With DFT (r2SCAN), we obtain for monoclinic NiRhPd4 (C2/m) a total magnetic moment per atom of 0.59 μB/atom.
With r²SCAN+U, we obtain for cubic Ba2NpRuO6 (Fm-3m) a total magnetic moment per atom of 0.10 μB/atom.
Calculations on monoclinic La3SnO3 (C2/m) with DFT (r2SCAN) yield a total magnetic moment per atom of 0.06 μB/atom.
With DFT (r2SCAN), we obtain for hexagonal Pd5Pt (P-6m2) a total magnetic moment per atom of 0.40 μB/atom.
With r²SCAN+rVV10, we obtain for triclinic Mn2IrS6 (P-1) a total magnetic moment per atom of 0.00 μB/atom.
Calculations on triclinic C18H28CoF6O6 (P-1) with r²SCAN+rVV10 yield a total magnetic moment per atom of 0.05 μB/atom.
With DFT (r2SCAN), we obtain for CrVS3 (P21/m) a total magnetic moment per atom of 0.00 μB/atom.
Calculations on ScFe6Ge6 (Cmcm) with DFT (r2SCAN) yield a total magnetic moment per atom of 0.00 μB/atom.
Calculations on tetragonal Fe3RuIr12 (P4/mmm) with DFT (r2SCAN) yield a total magnetic moment per atom of 0.00 μB/atom.
With DFT (r2SCAN), we obtain for monoclinic Ni3IrGa2 (P2/m) a total magnetic moment per atom of 0.07 μB/atom.
Calculations on orthorhombic MnFe6Al (Cmmm) with DFT (r2SCAN) yield a total magnetic moment per atom of 1.26 μB/atom.
Calculations on tetragonal V2RhPd (P4/mmm) with DFT (r2SCAN) yield a total magnetic moment per atom of 0.00 μB/atom.
With DFT (r2SCAN), we obtain for rhombohedral Ba6PdAg (R-3) a total magnetic moment per atom of 0.04 μB/atom.
Calculations on KMnF3 (I4/mcm) with r²SCAN+U yield a total magnetic moment per atom of 0.00 μB/atom.
With DFT (r2SCAN), we obtain for tetragonal Ni2IrPd (P4/mmm) a total magnetic moment per atom of 0.00 μB/atom.
Calculations on hexagonal TiPdSb (P-62m) with DFT (r2SCAN) yield a total magnetic moment per atom of 0.00 μB/atom.